DFT results

Crystal	Symmetry	Case	Functional	Volumetric change [%]
InGaSe2Te	R3m	2 GPa	PBE+D3(BJ)	-3.891
Pb2ZnTe3 (lead zinc telluride)	I4/mmm	2 GPa	r2SCAN	-4.614
CuAlTe2	P3m1	at 2 GPa	PBEsol	-3.307
paraelectric LiNbO3	R-3c	20 GPa	PBE	-10.06